{"compound": "orthorhombic ZrNiRuZn", "space_group": "Pmmm", "method": "r2SCAN", "interband imaginary permittivity ε″ at 3 eV": 20, "interband imaginary permittivity ε″ at 5 eV": 9.0}
{"compound": "BaBe2N2", "space_group": "I4/mcm", "method": "GW (G0W0 from r2SCAN)", "computed band-gap energy [eV]": 2.71}
{"compound": "trigonal ordered Mg₀.₅Zn₀.₅PdAl", "space_group": "P3̄m1", "method": "r2SCAN", "formation energy from the elements [eV atom⁻¹]": -0.59}
{"compound": "Zr3Ti2TaN6", "space_group": "C2/m", "method": "r2SCAN", "atomic volume [Å³ per atom]": 10.9}
{"compound": "CuAuF5", "space_group": "P-1", "method": "r2SCAN", "hole mass mh at 4° off the b-axis [m₀]": 4.3, "effective hole mass along a direction tilted 8° from the normal to the a–b plane [m₀]": 17}
{"compound": "triclinic C₅H₁₅NO₇P₂", "space_group": "P1̄", "method": "r2SCAN+rVV10", "formation energy from the elements [eV atom⁻¹]": -0.82}
{"compound": "tetragonal RhPtCu₆", "space_group": "P4/mmm", "method": "r2SCAN", "computed band gap with SOC [eV]": 0.00}
{"compound": "orthorhombic PbSn₂Se₂S", "space_group": "Fmm2", "method": "r2SCAN+rVV10", "hole effective mass along a [m₀]": 0.14, "hole effective mass along c [m₀]": 0.16, "mh* along b [m₀]": 0.42}